Simulation summary

Within PBEsol ΔSCF on r²SCAN+rVV10 geometries, a surface Mg atom (bonded to 5 O, and to N of the adsorbate; 0.1 Å above the adsorbate-free surface's top heavy atom) beside intact adsorbed HNMe2 on clean (100) surface of MgO (surface coverage 0.71 nm⁻²) is found to have a XPS chemical shift of Mg 2p3/2 from the substrate component of 0.37 eV.